orthorhombic titanium disilicide [Fddd, orthorhombic], interstitial sulfur (S_i), minimum-energy configuration, S uptake from S2 gas by PBEsol on rescaled r2SCAN geometries (remark: not checked against measurements; the lowest interstitial has a host atom off its site, which may take a high barrier to reach) → solution energy without ZPE correction 1.49 eV, ZPE-corrected solution energy (ZPE from r2SCAN) 1.51 eV